Calculated properties

With r2SCAN+U and HSE06, we obtain for FeV(P2O7)2 (P1, triclinic) (remark: signs depend on the cell's orientation) a piezoelectric stress constant (e21) of -0.06 C/m2, a piezoelectric stress constant (e22) of -0.01 C/m2, a piezoelectric stress constant (e23) of 0.02 C/m2, a piezoelectric stress constant (e24) of -0.16 C/m2, a piezoelectric stress constant (e25) of -0.02 C/m2 and a piezoelectric stress constant (e26) of 0.03 C/m2.
Calculations on aluminium tetraoxycarbide (Cmc2_1, orthorhombic) with DFT (r2SCAN) yield a specific heat capacity at 300 K of 0.776 J g⁻¹ K⁻¹.